First-principles data

With r2SCAN+rVV10, we obtain for a vacuum-separated ZrO2 (101) slab containing 6 cation planes and constructed from the tetragonal structure (space group P42/nmc) (indexed on a 3.6 × 3.6 × 5.2 Å cell, with 2 H2O taken up on each face, doped with 1 Ti for Zr per 45 Å² cell, dopants in the second cation layer) (remark: not checked against measurements; sensitive to the arrangement of H) a change in vacuum-level offset upon doping (face nearer the dopants minus far face) of 0.17 eV. Calculations on a free-standing (111) slab of polar orthorhombic (Pca21) HfO2 with 6 cation layers (c-polarized, +P face with 1 extra OH⁻ and −P face with 1 extra H⁺, doped 2 Y for Hf with 1 O vacancy per 45 Å² cell, dopants at the −P surface) with PBEsol on r2SCAN+rVV10 geometries (remark: not checked against measurements; includes a lasting rearrangement of the host; sensitive to the arrangement of H) yield a vacuum-level offset of the doped film minus that of the undoped film (positively polarized surface relative to negatively polarized surface) of 0.94 eV. With PBEsol on r2SCAN+rVV10 geometries, we obtain for a free-standing (001) slab of polar orthorhombic (Pca21) ZrO2 with 6 cation layers (P along [001], 1×2 supercell, 2 each of OH⁻ on the (+) polar surface and H⁺ on the (−) polar surface, Zr-site doping with 2 Y plus 1 O vacancy per 53 Å² supercell, Y in cation layer 1 counted from the (−) surface) (remark: not checked against measurements; includes a lasting rearrangement of the host; sensitive to the arrangement of H) a vacuum-level offset of the doped film minus that of the undoped film (positively polarized surface relative to negatively polarized surface) of -0.78 eV. With PBEsol on r2SCAN+rVV10 geometries, we obtain for a free-standing (-111) film of 6 cation layers cut from monoclinic (P21/c) HfO2 (with 2 H2O taken up on each face, doped with 2 Al for Hf and 1 O vacancy per 44 Å² cell, dopants in the second cation layer) (remark: not checked against measurements; sensitive to the arrangement of H) a change in vacuum-level offset upon doping (face nearer the dopants minus far face) of -0.37 eV. Calculations on a free-standing (001) slab of polar orthorhombic (Pca21) Hf0.5Zr0.5O2 with 6 cation layers (polar axis c, Hf and Zr in alternate planes, 1×2 cell, with 2 × (OH⁻ added on the positive face and H⁺ added on the negative face), doped with 1 Ce for Hf per 53 Å² cell, dopants in the outermost cation layer at the polarization's negative face) with LDA on r2SCAN+rVV10 geometries (remark: not checked against measurements; sensitive to the arrangement of H) yield a vacuum-level offset of the doped film minus that of the undoped film (positively polarized surface relative to negatively polarized surface) of -0.52 eV. With r2SCAN on r2SCAN+rVV10 geometries, we obtain for a free-standing (100) slab of polar orthorhombic (Pca21) Hf0.5Zr0.5O2 with 6 cation layers (polar axis c, alternating Hf and Zr cation planes, 1×2 surface supercell, unpassivated, 2 Nd_Hf + 1 V_O per 51 Å² cell, dopants in the middle layers) (remark: not checked against measurements; the doped film is only metastable; its sign can depend on which middle layer the dopants took) a doping-induced shift in the vacuum-level offset (high-E_vac side minus low-E_vac side, as assigned before doping) of -0.53 eV. Calculations on a free-standing (111) slab of polar orthorhombic (Pca21) HfO2 with 6 cation layers (polarization along the c axis, 1×2 cell, 2 added OH⁻ ions on the positive face and 2 added H⁺ ions on the negative face, 1 Si_Hf in the 90 Å² cell, dopants in the middle layers) with PBEsol on r2SCAN+rVV10 geometries (remark: not checked against measurements; sensitive to the arrangement of H; its sign can depend on which middle layer the dopants took) yield a vacuum-level offset of the doped film minus that of the undoped film (positively polarized surface relative to negatively polarized surface) of -0.10 eV. With r2SCAN+rVV10, we obtain for a free-standing (001) film of 6 cation layers cut from polar orthorhombic (Pca21) ZrO2 (polar axis c, 1×2 cell, with 2 × (OH⁻ added on the positive face and H⁺ added on the negative face), doped with 1 Zn for Zr and 1 O vacancy per 53 Å² cell, dopants in the middle layers) (remark: not checked against measurements; the doped film is only metastable; includes a rearrangement of a face; sensitive to the arrangement of H; its sign can depend on which middle layer the dopants took) a vacuum-level offset of the doped film minus that of the undoped film (positively polarized surface relative to negatively polarized surface) of -1.52 eV. Calculations on a free-standing (001) slab of polar orthorhombic (Pca21) ZrO2 with 6 cation layers (P along [001], 1×2 supercell, 2 each of OH⁻ on the (+) polar surface and H⁺ on the (−) polar surface, Zr-site doping with 2 In plus 1 O vacancy per 53 Å² supercell, In in cation layer 1 counted from the (−) surface) with PBEsol on r2SCAN+rVV10 geometries (remark: not checked against measurements; sensitive to the arrangement of H) yield a vacuum-level offset of the doped film minus that of the undoped film (positively polarized surface relative to negatively polarized surface) of -0.12 eV.